1. Pt3Al (Pm-3m), Si substituting for Pt, 16.7% Si: OFR2 density of states within about 0.4 eV of the Fermi level 0.407 states/eV per atom
2. LaIr2Ga2 (I4/mmm, #139): HSE06 hybrid DFT density of states within about 0.4 eV of the Fermi level 0.367 states/eV per atom